* Hg4O2TeS (Cm): GGA-PBEsol (remark: doubtful: the cell and its end members may not have kept one structure) alloy formation enthalpy from the Cm parent compounds Hg2OS and Hg2OTe -2.564 meV/atom